Ta2C [P-3m1], interstitial O, another low site, O next to 6 Ta and 2 C, 2.17 Å from the nearest ideal Ta site by r2SCAN => smallest ħω of the three localized O modes in a rigid host lattice 53 meV, second-lowest of the three local vibrational mode energies of O (host atoms fixed) 53 meV, highest of the three localised-mode energies of oxygen (frozen host) 61 meV
NbSi<sub>2</sub> (niobium disilicide) [P6<sub>2</sub>22], O interstitial migration, highest saddle point along the three-dimensional migration path, O adjacent to 2 Si and 1 Nb by r2SCAN => lower O vibrational frequency ħω normal to the jump path in a rigid host lattice 64 meV, higher vibrational energy ħω of O perpendicular to the migration path (host atoms fixed) 81 meV